Simulation summary

Task: estimate the sX-LDA result for YSeI (space group Pmmn) (-2% biaxial strain in the (001) plane).
Answer: calculated electronic band gap 2.51 eV

Task: estimate the HSE06 result for Cs4GaBr5 (cesium gallium bromide) (space group I4).
Answer: calculated electronic band gap 4.65 eV